According to DFT-LDA, GeSc2Se2Te2 in I-4m2 (-3.6% biaxial strain in the (001) plane, other dimensions held) has an energy relative to the unstrained cell of 38.92 meV/atom and a mean in-plane stress, positive in tension of -7.809 GPa.
At the GGA-PBEsol level, Ti₃Ru₅ in Im-3m (same cell size and shape as Ti₃Fe₅) shows a mean distance to the nearest neighbour of 2.492 Å and a mean distance from the Ru site to its 8 nearest neighbours of 2.492 Å.